Relaxed structures from a DFT study of the etch step (*N)2(*NH)Si(CF3) + HF(g) + H2O(g) → (*N)2SiF(CF3) + *NH2 + H2O(g) (HF breaking the Si-N back bond (to *NH), with H2O as the proton's relay) on β-Si3N4(0001) with 6.0 NH2 and 6.0 NH per nm²

They can include metastable forms, forms that only their symmetry keeps from distorting, and reference structures, such as a clean host or a free molecule. Many lattices were held, and may come from another functional. Learned potentials proposed many of the starting structures, and made any amorphous part.

A slab (1 C, 4 F, 46 H, 68 N, 1 O and 45 Si atoms), relaxed in r2SCAN+rVV10 with the first 60 atoms held:
165
Lattice="13.1581 0 0 -6.5791 11.3953 0 0 0 25" pbc="T T F"
H 10.907 0.976 6
H 6.859 1.361 6
H 1.971 1.461 6
H 4.328 4.775 6
H 0.28 5.159 6
H 8.55 5.26 6
H -2.251 8.573 6
H 6.859 8.958 6
H 1.971 9.058 6
H 4.546 1.866 6.36
H -0.657 2.727 6.36
H 9.269 3.005 6.359
H -2.033 5.664 6.36
H 5.922 6.525 6.36
H 2.689 6.803 6.359
H 4.546 9.463 6.36
H -0.657 10.323 6.36
H -3.89 10.602 6.359
N 8.772 0 7.197
Si 10.487 0.212 7.197
Si 7.731 1.379 7.197
Si 1.52 2.207 7.197
N -0.203 2.392 7.197
N 4.609 2.426 7.197
N 8.752 2.779 7.197
N 2.193 3.798 7.197
Si 3.908 4.011 7.197
Si 1.152 5.177 7.197
Si 8.099 6.006 7.197
N -1.97 6.225 7.197
N 6.376 6.191 7.197
N 2.173 6.577 7.197
N -4.386 7.597 7.197
Si -2.672 7.809 7.197
Si 7.731 8.975 7.197
Si 1.52 9.804 7.197
N -0.203 9.989 7.197
N 4.609 10.023 7.197
N -4.406 10.375 7.197
N 4.386 0 8.649
N 10.985 1.02 8.649
N 1.97 1.372 8.649
N 6.783 1.406 8.649
Si 5.059 1.591 8.649
Si -1.152 2.42 8.649
Si 9.251 3.586 8.649
N -2.193 3.799 8.649
N 4.406 4.818 8.649
N 0.203 5.205 8.649
N 8.549 5.171 8.649
Si -1.52 5.389 8.649
Si 5.427 6.218 8.649
Si 2.672 7.384 8.649
N 4.386 7.597 8.649
N -2.173 8.617 8.649
N 1.97 8.969 8.649
N 6.782 9.003 8.649
Si 5.059 9.188 8.649
Si -1.152 10.017 8.649
Si -3.908 11.183 8.649
N 8.772 0 10.129
Si 10.491 0.198 10.1
Si 7.74 1.39 10.103
Si 1.509 2.211 10.092
N -0.218 2.387 10.097
N 4.616 2.412 10.097
N 8.759 2.795 10.098
N 2.191 3.799 10.124
Si 3.913 4 10.1
Si 1.159 5.191 10.099
Si 8.087 6.01 10.106
N -1.96 6.212 10.096
N 6.36 6.189 10.091
N 2.176 6.594 10.096
N -4.385 7.599 10.119
Si -2.667 7.799 10.103
Si 7.738 8.985 10.102
Si 1.505 9.805 10.102
N -0.219 9.987 10.094
N 4.62 10.012 10.094
N -4.398 10.389 10.093
N 1.971 1.374 11.545
Si -1.174 2.406 11.548
Si 5.411 6.21 11.547
N 10.98 1.006 11.556
N 6.799 1.408 11.557
Si 5.08 1.578 11.551
Si 9.237 3.619 11.557
N 4.4 4.805 11.551
N 0.215 5.21 11.556
N 8.536 5.193 11.564
Si -1.507 5.387 11.555
Si 2.669 7.409 11.554
N 4.384 7.603 11.638
N -2.165 8.594 11.557
N 1.951 8.978 11.559
N 6.799 9.017 11.553
Si 5.083 9.187 11.557
Si -1.16 9.997 11.559
Si -3.905 11.183 11.557
N -2.189 11.388 11.647
N -2.193 3.799 11.652
N -0.154 2.392 12.928
N 4.563 2.455 12.923
N 8.733 2.737 12.927
N 6.401 6.212 12.925
N -2 6.254 12.943
N 2.176 6.529 12.938
N -0.154 10.013 12.94
N 4.571 10.059 12.933
N -4.427 10.347 12.944
Si 10.472 0.225 13.015
Si 7.723 1.369 13.025
Si 1.537 2.227 12.967
Si 3.91 4.029 13.019
Si 1.157 5.166 13.004
Si 8.091 6.02 13.045
Si -2.684 7.825 13.027
Si 7.722 8.964 13.028
Si 1.54 9.807 13.027
N 2.199 3.797 13.149
N 8.771 0.006 13.188
N -4.382 7.601 13.152
H -0.518 3.003 13.65
H 2.934 6.481 13.621
H 6.055 6.867 13.628
H 4.203 9.425 13.642
H -0.521 10.656 13.639
H 4.433 1.848 13.725
H 9.358 2.892 13.711
H -2.292 5.609 13.672
H -3.715 10.346 13.674
N 6.74 1.324 14.447
N 4.323 4.903 14.441
N -2.246 8.71 14.434
N 6.723 8.846 14.424
N 2.105 8.981 14.432
N 10.981 1.061 14.473
N 0.191 5.138 14.465
N 8.376 5.244 14.539
H 11.977 0.95 14.646
H 8.041 4.295 14.628
H 5.291 5.145 14.608
H -0.3 6.012 14.635
H 1.812 8.025 14.574
H -1.272 8.906 14.612
C 1.841 1.421 14.73
H 6.199 2.145 14.678
H 6.139 9.634 14.662
H 11.023 2.808 14.95
H -1.257 4.156 14.95
F 3.066 0.893 15.013
F 0.935 0.478 15.093
H 9.238 5.332 15.057
O -2.127 3.765 15.222
H 7.194 8.482 15.243
H 10.482 0.679 15.273
H 7.22 0.983 15.27
H 3.866 4.589 15.288
H 0.773 4.919 15.27
H -2.743 8.467 15.281
H 2.065 9.511 15.292
F 1.669 2.428 15.649
H -2.305 4.017 16.747
F -2.411 4.248 17.674

A slab (1 C, 4 F, 46 H, 68 N, 1 O and 45 Si atoms), relaxed in r2SCAN+rVV10 with the first 60 atoms held:
165
Lattice="13.1581 0 0 -6.5791 11.3953 0 0 0 25" pbc="T T F"
H 10.907 0.976 6
H 6.859 1.361 6
H 1.971 1.461 6
H 4.328 4.775 6
H 0.28 5.159 6
H 8.55 5.26 6
H -2.251 8.573 6
H 6.859 8.958 6
H 1.971 9.058 6
H 4.546 1.866 6.36
H -0.657 2.727 6.36
H 9.269 3.005 6.359
H -2.033 5.664 6.36
H 5.922 6.525 6.36
H 2.689 6.803 6.359
H 4.546 9.463 6.36
H -0.657 10.323 6.36
H -3.89 10.602 6.359
N 8.772 0 7.197
Si 10.487 0.212 7.197
Si 7.731 1.379 7.197
Si 1.52 2.207 7.197
N -0.203 2.392 7.197
N 4.609 2.426 7.197
N 8.752 2.779 7.197
N 2.193 3.798 7.197
Si 3.908 4.011 7.197
Si 1.152 5.177 7.197
Si 8.099 6.006 7.197
N -1.97 6.225 7.197
N 6.376 6.191 7.197
N 2.173 6.577 7.197
N -4.386 7.597 7.197
Si -2.672 7.809 7.197
Si 7.731 8.975 7.197
Si 1.52 9.804 7.197
N -0.203 9.989 7.197
N 4.609 10.023 7.197
N -4.406 10.375 7.197
N 4.386 0 8.649
N 10.985 1.02 8.649
N 1.97 1.372 8.649
N 6.783 1.406 8.649
Si 5.059 1.591 8.649
Si -1.152 2.42 8.649
Si 9.251 3.586 8.649
N -2.193 3.799 8.649
N 4.406 4.818 8.649
N 0.203 5.205 8.649
N 8.549 5.171 8.649
Si -1.52 5.389 8.649
Si 5.427 6.218 8.649
Si 2.672 7.384 8.649
N 4.386 7.597 8.649
N -2.173 8.617 8.649
N 1.97 8.969 8.649
N 6.782 9.003 8.649
Si 5.059 9.188 8.649
Si -1.152 10.017 8.649
Si -3.908 11.183 8.649
N 8.776 0.005 10.128
Si 10.494 0.198 10.101
Si 7.738 1.391 10.104
Si 1.519 2.212 10.093
N -0.215 2.397 10.109
N 4.611 2.411 10.095
N 8.77 2.794 10.108
N 2.193 3.796 10.113
Si 3.913 4 10.097
Si 1.158 5.186 10.105
Si 8.086 6.005 10.11
N -1.96 6.21 10.102
N 6.361 6.183 10.089
N 2.17 6.591 10.089
N 8.77 7.595 10.111
Si -2.672 7.799 10.1
Si 7.735 8.98 10.099
Si 1.505 9.809 10.1
N -0.219 9.992 10.092
N 4.617 10.015 10.091
N -4.403 10.386 10.088
N 1.957 1.363 11.546
Si -1.189 2.414 11.532
N 4.394 4.807 11.544
Si 5.406 6.208 11.542
Si 2.668 7.411 11.539
N -2.188 8.611 11.544
N 1.948 8.979 11.548
N 6.789 9.014 11.542
Si 5.077 9.176 11.546
N 11.004 0.995 11.57
N 6.791 1.4 11.553
Si 5.073 1.579 11.551
Si 9.226 3.616 11.576
N 0.223 5.184 11.566
N 8.535 5.19 11.57
Si -1.491 5.406 11.57
N 4.381 7.598 11.613
Si -1.168 9.999 11.553
Si -3.909 11.169 11.552
N -2.196 11.39 11.642
N -2.186 3.805 11.697
N 4.54 2.463 12.915
N 8.738 2.714 12.935
N 6.386 6.218 12.923
N -1.998 6.288 12.934
N 2.177 6.554 12.918
N -0.168 9.995 12.936
N 4.554 10.02 12.932
N -4.456 10.343 12.932
Si 10.459 0.182 13.021
Si 7.718 1.356 13.023
Si 1.637 2.207 12.997
N -0.158 2.353 13.036
Si 3.894 4.045 13.016
Si -2.701 7.843 13.019
Si 7.705 8.957 13.018
Si 1.525 9.788 13.022
N 2.178 3.805 13.108
Si 1.157 5.207 13.051
Si 8.076 6.023 13.054
N 8.764 7.604 13.123
N 2.179 11.383 13.157
H 2.894 6.558 13.642
H 6.038 6.878 13.62
H 4.161 9.373 13.617
H -0.543 10.618 13.65
H -0.686 1.603 13.653
H 4.509 1.881 13.744
H -0.351 3.161 13.651
H -3.755 10.35 13.672
H 9.181 3.006 13.806
H -2.047 5.735 13.785
H 10.902 3.856 14.011
N 11.191 0.943 14.383
N 6.742 1.312 14.446
N 4.286 4.904 14.44
N -2.281 8.724 14.433
N 6.716 8.832 14.419
N 2.091 8.983 14.436
N 0.307 5.223 14.502
H 5.237 5.172 14.644
N 8.303 5.263 14.561
H 1.763 8.05 14.64
H -1.309 8.899 14.638
C 2.074 1.381 14.732
H 6.235 2.145 14.713
H 7.722 4.444 14.69
H -0.307 5.984 14.745
H 6.124 9.611 14.662
F 3.246 0.661 14.799
H 10.815 1.793 14.806
O 10.67 3.777 14.947
H 9.222 5.036 14.935
H 11.586 0.358 15.106
F 1.114 0.566 15.21
H 0.227 4.426 15.154
H 7.19 8.462 15.234
H 7.215 0.928 15.255
H 3.759 4.661 15.268
H -2.8 8.48 15.266
H 2.123 9.554 15.27
H -1.559 3.468 15.416
F 2.25 2.367 15.637
F -0.405 3.007 15.778

A slab (1 C, 4 F, 46 H, 68 N, 1 O and 45 Si atoms), relaxed in r2SCAN+rVV10 with the first 60 atoms held:
165
Lattice="13.1581 0 0 -6.5791 11.3953 0 0 0 25" pbc="T T F"
H 10.907 0.976 6
H 6.859 1.361 6
H 1.971 1.461 6
H 4.328 4.775 6
H 0.28 5.159 6
H 8.55 5.26 6
H -2.251 8.573 6
H 6.859 8.958 6
H 1.971 9.058 6
H 4.546 1.866 6.36
H -0.657 2.727 6.36
H 9.269 3.005 6.359
H -2.033 5.664 6.36
H 5.922 6.525 6.36
H 2.689 6.803 6.359
H 4.546 9.463 6.36
H -0.657 10.323 6.36
H -3.89 10.602 6.359
N 8.772 0 7.197
Si 10.487 0.212 7.197
Si 7.731 1.379 7.197
Si 1.52 2.207 7.197
N -0.203 2.392 7.197
N 4.609 2.426 7.197
N 8.752 2.779 7.197
N 2.193 3.798 7.197
Si 3.908 4.011 7.197
Si 1.152 5.177 7.197
Si 8.099 6.006 7.197
N -1.97 6.225 7.197
N 6.376 6.191 7.197
N 2.173 6.577 7.197
N -4.386 7.597 7.197
Si -2.672 7.809 7.197
Si 7.731 8.975 7.197
Si 1.52 9.804 7.197
N -0.203 9.989 7.197
N 4.609 10.023 7.197
N -4.406 10.375 7.197
N 4.386 0 8.649
N 10.985 1.02 8.649
N 1.97 1.372 8.649
N 6.783 1.406 8.649
Si 5.059 1.591 8.649
Si -1.152 2.42 8.649
Si 9.251 3.586 8.649
N -2.193 3.799 8.649
N 4.406 4.818 8.649
N 0.203 5.205 8.649
N 8.549 5.171 8.649
Si -1.52 5.389 8.649
Si 5.427 6.218 8.649
Si 2.672 7.384 8.649
N 4.386 7.597 8.649
N -2.173 8.617 8.649
N 1.97 8.969 8.649
N 6.782 9.003 8.649
Si 5.059 9.188 8.649
Si -1.152 10.017 8.649
Si -3.908 11.183 8.649
N 8.769 0.009 10.117
Si 10.487 0.201 10.107
Si 7.736 1.397 10.104
Si 1.518 2.214 10.086
N -0.217 2.386 10.115
N 4.608 2.413 10.094
N 8.77 2.797 10.11
N 2.191 3.799 10.113
Si 3.911 4.003 10.097
Si 1.157 5.189 10.108
Si 8.088 6.004 10.107
N -1.958 6.207 10.102
N 6.362 6.183 10.089
N 2.171 6.592 10.09
N 8.771 7.593 10.112
Si -2.67 7.795 10.1
Si 7.738 8.978 10.098
Si 1.505 9.813 10.097
N -0.22 9.988 10.094
N 4.617 10.018 10.089
N -4.4 10.384 10.088
N 2.003 1.374 11.525
Si 5.065 1.582 11.55
Si -1.197 2.395 11.545
N 4.392 4.813 11.544
Si 5.409 6.212 11.543
Si 2.674 7.421 11.536
N -2.189 8.602 11.549
N 1.953 8.985 11.542
N 6.794 9.015 11.542
Si 5.081 9.187 11.544
Si -3.896 11.17 11.545
N 10.98 0.991 11.583
N 6.783 1.421 11.552
Si 9.242 3.615 11.579
N 0.222 5.181 11.573
N 8.546 5.191 11.565
Si -1.493 5.392 11.567
N 4.388 7.606 11.616
Si -1.164 9.989 11.556
N -2.187 11.384 11.648
N -2.174 3.794 11.69
N 4.506 2.465 12.911
N 8.734 2.727 12.942
N 6.398 6.21 12.922
N -2.009 6.272 12.931
N 2.179 6.57 12.912
N -0.173 9.969 12.943
N 4.587 10.052 12.925
N -4.461 10.361 12.933
Si 7.712 1.365 13.015
N -0.121 2.173 13.004
Si 1.681 2.229 12.968
Si 3.886 4.061 13.017
Si 8.091 6.027 13.041
Si -2.697 7.834 13.024
Si 7.705 8.966 13.019
Si 1.523 9.787 13.02
Si 10.43 0.185 13.06
N 2.164 3.832 13.116
Si 1.146 5.236 13.06
N -4.394 7.612 13.131
N 2.148 11.386 13.116
H -0.267 1.171 13.182
H 6.045 6.858 13.627
H 2.872 6.608 13.655
H 4.275 9.413 13.656
H -3.764 10.372 13.675
H -0.545 10.598 13.654
H 4.538 1.905 13.755
H 9.22 2.987 13.797
H -2.048 5.692 13.761
H -0.469 2.623 13.976
N 6.734 1.326 14.442
N 4.293 4.902 14.446
N -2.275 8.707 14.442
N 6.722 8.85 14.427
N 2.103 9.008 14.437
N 8.344 5.255 14.54
N 10.869 0.803 14.579
H 7.85 4.378 14.644
N 0.361 5.367 14.552
C 2.058 1.405 14.721
H 6.27 2.179 14.728
H 5.245 5.157 14.661
H -0.225 6.174 14.709
H 1.773 8.094 14.707
H -1.306 8.894 14.65
H 6.148 9.634 14.698
F 3.218 0.693 14.857
H 11.813 0.853 14.934
H 10.338 1.548 15.015
H 0.02 4.535 15.039
H 9.244 5.13 14.987
F 1.067 0.582 15.153
H 7.208 0.917 15.238
H 7.195 8.451 15.228
H 2.284 9.604 15.233
F -0.626 2.959 15.296
H 3.734 4.702 15.264
H -2.807 8.481 15.272
F 2.16 2.391 15.641
H 11.134 3.297 15.719
O 10.156 3.468 15.879
H 10.044 3.459 16.833

A slab (1 C, 4 F, 46 H, 68 N, 1 O and 45 Si atoms), relaxed in r2SCAN+rVV10 with the first 60 atoms held:
165
Lattice="13.1581 0 0 -6.5791 11.3953 0 0 0 25" pbc="T T F"
H 10.907 0.976 6
H 6.859 1.361 6
H 1.971 1.461 6
H 4.328 4.775 6
H 0.28 5.159 6
H 8.55 5.26 6
H -2.251 8.573 6
H 6.859 8.958 6
H 1.971 9.058 6
H 4.546 1.866 6.36
H -0.657 2.727 6.36
H 9.269 3.005 6.359
H -2.033 5.664 6.36
H 5.922 6.525 6.36
H 2.689 6.803 6.359
H 4.546 9.463 6.36
H -0.657 10.323 6.36
H -3.89 10.602 6.359
N 8.772 0 7.197
Si 10.487 0.212 7.197
Si 7.731 1.379 7.197
Si 1.52 2.207 7.197
N -0.203 2.392 7.197
N 4.609 2.426 7.197
N 8.752 2.779 7.197
N 2.193 3.798 7.197
Si 3.908 4.011 7.197
Si 1.152 5.177 7.197
Si 8.099 6.006 7.197
N -1.97 6.225 7.197
N 6.376 6.191 7.197
N 2.173 6.577 7.197
N -4.386 7.597 7.197
Si -2.672 7.809 7.197
Si 7.731 8.975 7.197
Si 1.52 9.804 7.197
N -0.203 9.989 7.197
N 4.609 10.023 7.197
N -4.406 10.375 7.197
N 4.386 0 8.649
N 10.985 1.02 8.649
N 1.97 1.372 8.649
N 6.783 1.406 8.649
Si 5.059 1.591 8.649
Si -1.152 2.42 8.649
Si 9.251 3.586 8.649
N -2.193 3.799 8.649
N 4.406 4.818 8.649
N 0.203 5.205 8.649
N 8.549 5.171 8.649
Si -1.52 5.389 8.649
Si 5.427 6.218 8.649
Si 2.672 7.384 8.649
N 4.386 7.597 8.649
N -2.173 8.617 8.649
N 1.97 8.969 8.649
N 6.782 9.003 8.649
Si 5.059 9.188 8.649
Si -1.152 10.017 8.649
Si -3.908 11.183 8.649
Si 10.47 0.186 10.086
Si 7.737 1.384 10.099
N -0.206 2.376 10.092
N 4.618 2.42 10.092
N 8.77 2.787 10.101
N 2.197 3.792 10.116
Si 3.911 4.005 10.094
Si 1.167 5.174 10.094
Si 8.09 6.013 10.102
N -1.957 6.208 10.101
N 6.366 6.195 10.088
N 2.168 6.59 10.093
N -4.385 7.602 10.115
Si -2.668 7.8 10.102
Si 7.739 8.994 10.1
Si 1.493 9.799 10.098
N -0.227 9.983 10.097
N 4.613 10.011 10.091
N -4.412 10.409 10.103
N 2.181 11.386 10.103
Si 1.541 2.192 10.157
N 10.939 0.992 11.546
N 6.799 1.399 11.547
Si 5.08 1.591 11.546
Si -1.217 2.378 11.468
N 4.384 4.841 11.525
Si 5.412 6.222 11.539
Si 2.661 7.406 11.55
N 6.783 9 11.541
N 4.385 0.005 11.635
Si 9.244 3.609 11.559
N 0.222 5.158 11.555
N 8.55 5.184 11.555
Si -1.492 5.384 11.556
N 4.377 7.608 11.641
N -2.181 8.601 11.553
N 1.938 8.971 11.55
Si 5.073 9.187 11.551
Si -1.178 10.005 11.556
Si -3.921 11.218 11.576
N 1.987 1.411 11.656
N -2.171 3.785 11.674
H -0.239 1.034 12.928
N -0.167 2.059 12.889
N 4.665 2.535 12.905
N 8.758 2.717 12.926
N 6.404 6.203 12.92
N -1.99 6.264 12.925
N 2.157 6.545 12.937
N -0.184 9.987 12.949
N 4.587 10.066 12.937
N -4.467 10.326 12.931
Si 10.422 0.202 13.031
Si 7.72 1.367 13.013
Si 3.925 4.064 12.997
Si 1.17 5.161 13.001
Si 8.095 6.008 13.034
Si -2.689 7.824 13.02
Si 7.706 8.938 13.01
Si 1.511 9.791 13.015
N 2.22 3.813 13.125
N 8.772 7.588 13.135
N 2.15 11.382 13.115
Si 1.649 2.211 13.314
H 2.912 6.499 13.624
H 6.065 6.868 13.617
H 4.226 9.426 13.644
H -0.548 10.633 13.648
H -0.683 2.368 13.715
H -2.133 5.671 13.734
H -3.762 10.307 13.663
H 4.73 1.991 13.752
H 9.26 2.993 13.762
F 3.806 0.394 14.447
N 4.308 4.954 14.424
N 0.183 5.157 14.446
N -2.265 8.664 14.449
N 6.717 8.807 14.418
N 2.112 9.009 14.426
N 10.941 0.877 14.521
N 6.803 1.338 14.474
N 8.373 5.219 14.53
H 7.875 4.343 14.63
H 5.275 5.192 14.596
H 1.832 8.065 14.645
H -1.316 8.935 14.648
C 2.712 1.179 14.702
H -0.154 6.083 14.69
H 6.113 9.574 14.669
H 10.713 1.817 14.823
H 6.33 2.168 14.803
H 11.837 0.61 14.906
F 0.872 2.563 14.878
H -1.226 4.233 14.861
H 9.307 5.091 14.902
H 7.271 0.874 15.241
O -2.093 3.847 15.196
H 0.721 4.758 15.211
H 7.204 8.445 15.228
H 2.216 9.586 15.248
H 3.865 4.581 15.255
H -2.825 8.515 15.275
F 1.917 0.385 15.462
F 3.232 2.124 15.561
H -1.933 3.699 16.134

A slab (1 C, 4 F, 46 H, 68 N, 1 O and 45 Si atoms), relaxed in r2SCAN+rVV10 with the first 60 atoms held:
165
Lattice="13.1581 0 0 -6.5791 11.3953 0 0 0 25" pbc="T T F"
H 10.907 0.976 6
H 6.859 1.361 6
H 1.971 1.461 6
H 4.328 4.775 6
H 0.28 5.159 6
H 8.55 5.26 6
H -2.251 8.573 6
H 6.859 8.958 6
H 1.971 9.058 6
H 4.546 1.866 6.36
H -0.657 2.727 6.36
H 9.269 3.005 6.359
H -2.033 5.664 6.36
H 5.922 6.525 6.36
H 2.689 6.803 6.359
H 4.546 9.463 6.36
H -0.657 10.323 6.36
H -3.89 10.602 6.359
N 8.772 0 7.197
Si 10.487 0.212 7.197
Si 7.731 1.379 7.197
Si 1.52 2.207 7.197
N -0.203 2.392 7.197
N 4.609 2.426 7.197
N 8.752 2.779 7.197
N 2.193 3.798 7.197
Si 3.908 4.011 7.197
Si 1.152 5.177 7.197
Si 8.099 6.006 7.197
N -1.97 6.225 7.197
N 6.376 6.191 7.197
N 2.173 6.577 7.197
N -4.386 7.597 7.197
Si -2.672 7.809 7.197
Si 7.731 8.975 7.197
Si 1.52 9.804 7.197
N -0.203 9.989 7.197
N 4.609 10.023 7.197
N -4.406 10.375 7.197
N 4.386 0 8.649
N 10.985 1.02 8.649
N 1.97 1.372 8.649
N 6.783 1.406 8.649
Si 5.059 1.591 8.649
Si -1.152 2.42 8.649
Si 9.251 3.586 8.649
N -2.193 3.799 8.649
N 4.406 4.818 8.649
N 0.203 5.205 8.649
N 8.549 5.171 8.649
Si -1.52 5.389 8.649
Si 5.427 6.218 8.649
Si 2.672 7.384 8.649
N 4.386 7.597 8.649
N -2.173 8.617 8.649
N 1.97 8.969 8.649
N 6.782 9.003 8.649
Si 5.059 9.188 8.649
Si -1.152 10.017 8.649
Si -3.908 11.183 8.649
Si 10.501 0.192 10.104
Si 7.74 1.381 10.1
Si 1.523 2.197 10.132
N -0.217 2.404 10.106
N 4.62 2.414 10.094
N 8.754 2.79 10.095
N 2.192 3.791 10.119
Si 3.911 3.997 10.099
Si 1.161 5.178 10.093
Si 8.075 6.01 10.108
N -1.966 6.22 10.082
N 6.348 6.177 10.099
N 2.174 6.587 10.091
N 8.77 7.597 10.123
Si -2.67 7.805 10.099
Si 7.74 8.988 10.102
Si 1.508 9.8 10.103
N -0.213 9.989 10.09
N 4.628 10.009 10.1
N -4.39 10.382 10.084
N 2.203 11.392 10.133
Si 5.085 1.581 11.546
Si -1.234 2.446 11.492
Si 9.207 3.624 11.548
N 0.202 5.188 11.545
Si -1.515 5.407 11.533
Si 2.672 7.397 11.55
Si -3.894 11.178 11.548
N 11.002 1.003 11.569
N 1.937 1.351 11.592
N 6.807 1.411 11.556
N 10.926 3.832 11.602
N 4.374 4.785 11.565
N 8.501 5.186 11.569
Si 5.395 6.186 11.561
N 4.385 7.594 11.637
N -2.143 8.577 11.552
N 1.948 8.965 11.557
N 6.811 9.019 11.56
Si 5.094 9.177 11.563
Si -1.158 9.994 11.552
N -2.175 11.393 11.62
N 4.569 2.441 12.926
N 8.764 2.715 12.923
N 6.385 6.219 12.946
N -2 6.253 12.929
N 2.188 6.495 12.922
N -0.155 10.008 12.937
N 4.565 10.038 12.939
N -4.274 10.219 12.882
Si 10.475 0.2 13.03
Si 7.729 1.362 13.021
N -0.314 2.613 13.02
Si 3.814 3.974 13.012
Si 1.178 5.127 12.977
Si -2.687 7.825 13.022
Si 7.758 8.955 13.021
Si 1.538 9.799 13.021
N 2.103 3.694 13.132
Si 8.073 6.005 13.057
Si 1.41 1.988 13.153
N 8.779 7.567 13.167
N 2.191 11.393 13.173
H -0.45 3.563 13.365
F 0.557 0.561 13.593
H 2.954 6.419 13.598
H 6.057 6.914 13.618
H 4.173 9.401 13.632
H -0.52 10.651 13.638
H 4.395 1.814 13.702
H -0.913 2.034 13.678
H -2.265 5.626 13.681
H -3.626 10.306 13.658
H 9.277 2.998 13.75
N 11.088 1 14.434
N 6.756 1.331 14.447
N 4.248 4.919 14.393
N 0.179 5.173 14.436
N -2.217 8.666 14.448
N 6.755 8.893 14.419
N 2.106 8.969 14.418
H 5.217 5.208 14.451
N 8.356 5.196 14.54
H -0.27 6.077 14.561
H 1.851 8.003 14.559
H -1.244 8.86 14.627
H 6.184 9.707 14.598
H 6.158 2.119 14.654
H 7.868 4.316 14.652
H 11.854 0.57 14.933
H 10.53 1.59 15.031
C 2.108 1.715 15.008
H 9.273 5.115 14.962
H -1.283 4.294 15.14
H 0.778 4.974 15.235
H 7.226 1 15.279
H 3.924 4.547 15.275
H -2.742 8.473 15.288
H 7.238 8.596 15.257
H 2.128 9.494 15.281
F 2.361 0.458 15.434
F 3.186 2.437 15.458
O -2.155 3.987 15.496
F 1.059 2.169 15.794
H -2.028 3.943 16.449

A slab (1 C, 4 F, 46 H, 68 N, 1 O and 45 Si atoms), relaxed in r2SCAN+rVV10 with the first 60 atoms held:
165
Lattice="13.1581 0 0 -6.5791 11.3953 0 0 0 25" pbc="T T F"
H 10.907 0.976 6
H 6.859 1.361 6
H 1.971 1.461 6
H 4.328 4.775 6
H 0.28 5.159 6
H 8.55 5.26 6
H -2.251 8.573 6
H 6.859 8.958 6
H 1.971 9.058 6
H 4.546 1.866 6.36
H -0.657 2.727 6.36
H 9.269 3.005 6.359
H -2.033 5.664 6.36
H 5.922 6.525 6.36
H 2.689 6.803 6.359
H 4.546 9.463 6.36
H -0.657 10.323 6.36
H -3.89 10.602 6.359
N 8.772 0 7.197
Si 10.487 0.212 7.197
Si 7.731 1.379 7.197
Si 1.52 2.207 7.197
N -0.203 2.392 7.197
N 4.609 2.426 7.197
N 8.752 2.779 7.197
N 2.193 3.798 7.197
Si 3.908 4.011 7.197
Si 1.152 5.177 7.197
Si 8.099 6.006 7.197
N -1.97 6.225 7.197
N 6.376 6.191 7.197
N 2.173 6.577 7.197
N -4.386 7.597 7.197
Si -2.672 7.809 7.197
Si 7.731 8.975 7.197
Si 1.52 9.804 7.197
N -0.203 9.989 7.197
N 4.609 10.023 7.197
N -4.406 10.375 7.197
N 4.386 0 8.649
N 10.985 1.02 8.649
N 1.97 1.372 8.649
N 6.783 1.406 8.649
Si 5.059 1.591 8.649
Si -1.152 2.42 8.649
Si 9.251 3.586 8.649
N -2.193 3.799 8.649
N 4.406 4.818 8.649
N 0.203 5.205 8.649
N 8.549 5.171 8.649
Si -1.52 5.389 8.649
Si 5.427 6.218 8.649
Si 2.672 7.384 8.649
N 4.386 7.597 8.649
N -2.173 8.617 8.649
N 1.97 8.969 8.649
N 6.782 9.003 8.649
Si 5.059 9.188 8.649
Si -1.152 10.017 8.649
Si -3.908 11.183 8.649
N 8.765 -0.001 10.137
Si 10.49 0.202 10.108
Si 7.728 1.388 10.103
N -0.212 2.376 10.118
N 4.614 2.414 10.086
N 8.731 2.795 10.09
Si 3.915 4.003 10.094
Si 1.157 5.178 10.102
Si 8.085 6.017 10.099
N -1.952 6.226 10.084
N 6.363 6.208 10.081
N 2.177 6.582 10.089
N -4.382 7.6 10.121
Si -2.664 7.799 10.098
Si 7.733 8.979 10.099
Si 1.512 9.796 10.105
N -0.211 9.977 10.091
N 4.616 10.012 10.093
N -4.406 10.38 10.08
Si 1.529 2.192 10.168
N 2.202 3.796 10.156
Si 5.055 1.539 11.503
Si -1.235 2.452 11.53
Si 9.203 3.633 11.532
N 10.899 3.84 11.536
N 4.449 4.807 11.538
N 0.208 5.181 11.55
Si -1.511 5.388 11.533
Si 5.425 6.24 11.536
Si -3.89 11.152 11.531
N 10.978 1.004 11.567
N 2.089 1.379 11.61
N 6.776 1.441 11.569
N 8.492 5.194 11.561
Si 2.652 7.375 11.561
N 4.37 7.601 11.64
N -2.153 8.571 11.557
N 1.943 8.955 11.562
N 6.797 9.009 11.553
Si 5.076 9.185 11.553
Si -1.145 9.962 11.551
N -2.168 11.349 11.616
N 4.353 2.364 12.894
N 8.74 2.741 12.922
N -1.989 6.242 12.933
N 6.41 6.271 12.919
N 2.171 6.42 12.902
N -0.147 9.988 12.939
N 4.571 10.046 12.931
N -4.344 10.263 12.897
Si 10.481 0.211 13.048
Si 7.737 1.367 13.018
N -0.433 2.749 12.999
Si 3.939 4.11 13.012
Si 1.131 5.028 13.012
Si 8.09 6.023 13.044
Si -2.674 7.809 13.029
Si 7.74 8.953 13.018
Si 1.549 9.799 13.025
N 8.761 0.001 13.154
N -4.37 7.586 13.167
Si 2.391 2.019 13.276
N 2.264 3.747 13.252
H -0.054 1.943 13.466
H -1.104 3.162 13.634
H 2.88 6.457 13.634
H 6.082 6.969 13.59
H 4.218 9.41 13.644
H 4.919 2.038 13.687
H 9.33 2.954 13.719
H -2.186 5.628 13.715
H -3.695 10.34 13.676
H -0.592 10.52 13.679
F 1.187 1.07 13.947
N 6.724 1.439 14.42
N 4.513 4.891 14.408
H 5.454 5.256 14.435
N 6.745 8.88 14.422
N 2.109 8.976 14.424
N 0.237 5.214 14.528
N 8.359 5.217 14.533
N -2.209 8.662 14.451
N 11.013 0.823 14.561
H 7.956 4.291 14.588
H -0.086 6.174 14.628
H 1.829 8.029 14.623
H 6.139 9.663 14.623
H 12.009 0.743 14.733
H -1.232 8.784 14.67
H 6.523 2.335 14.843
H 10.713 1.728 14.901
H 9.285 5.173 14.944
H -1.169 4.423 15.108
H 6.892 0.764 15.154
C 3.05 1.683 15.179
H 4.209 4.501 15.288
H 0.892 5.022 15.286
H -2.765 8.489 15.277
H 7.224 8.565 15.256
H 2.3 9.52 15.253
F 3.292 0.363 15.447
O -2.07 4.044 15.364
F 4.192 2.32 15.634
F 2.101 2.078 16.077
H -2.014 3.87 16.309
